Simulation summary

We ran GGA-PBEsol on a sheet of SbVSe4 (+0.8% uniaxial strain in its plane, at right angles to a shortest lattice vector) and found that its work function is 5.26 eV.

When a 2D sheet of SnZrTe4 (biaxially strained in plane by +2%) is calculated with GGA-PBE, the work function is 5.37 eV.

When a 2D sheet of silicon ditelluride is calculated with revPBE (remark: doubtful), the work function is 4.48 eV.

When a 2D sheet of VWS2Se2 (in-plane uniaxial ε = +4%, ⊥ shortest lattice translation) is calculated with GGA-PBEsol (remark: doubtful), the work function is 5.79 eV.

When a 2D sheet of lanthanum tritelluride is calculated with GGA-PBEsol, the work function is 5.19 eV.

We ran GGA-PBE on a 2D sheet of NbMoS3Se (+1.5% uniaxial strain along the shortest lattice vector) (remark: doubtful) and found that its work function is 5.98 eV.

When a sheet of Ga2STe2 is calculated with GGA-PBE (remark: doubtful), the work function is 5.39 eV.

We ran GGA-PBEsol on a sheet of MoReSe4 and found that its work function is 4.36 eV.